Calculated properties

Calculations on barium-doped TiO₂ anatase (1 Ba in place of titanium and 1 vacant oxygen site in 12 formula units) (most stable arrangement identified, P1 cell fully relaxed at 0 GPa, ideal anatase axis convention with a ≤ b) with DFT-LDA (remark: not checked against measurements; the anatase cell is partly reconstructed) yield a lattice constant a of 3.465 Å, a lattice constant b of 3.693 Å, a lattice constant c of 10.743 Å, a volume per formula unit of 34.33 Å³ and a largest deviation of a cell angle from 90° of 2.7 degrees.
Calculations on Mg-doped polar orthorhombic (Pca2_1) Hf₀.₅Zr₀.₅O₂ with Mg on 3.12% of cation sites, compensating vacancies on 1.56% and uncompensated vacancies on 3.12% of the O sites (stress-free, Zr₁₆Hf₁₅MgO₆₁ SQS supercell, one configuration) with r²SCAN+rVV10 (remark: not checked against measurements) yield a lattice constant a of 5.222 Å, a lattice constant b of 5.036 Å and a lattice constant c of 5.063 Å.